Calculated properties

| Crystal | Space group | Functional | Remark | Result |
|---|---|---|---|---|
| TiGeO4 | I-4m2 | DFT-PBEsol | - | formation energy -2.43 eV per atom |
| CdAlPS | R3m | PET-OMAD-S (machine-learned potential) | without LO-TO splitting | highest-frequency Γ mode without LO–TO splitting 420 cm-1 |